Pb2SnHgTe4 (I4/mmm) by r²SCAN (remark: doubtful: it includes the strain energy of another functional's geometry) => energy per atom referenced to the P4mm atomic arrangement 1.619 meV per atom
AgCd2CCl (Imma), Cm order by PET-OMAD-S (machine-learned potential) => energy per atom referenced to the P4mm atomic arrangement -7.296 meV per atom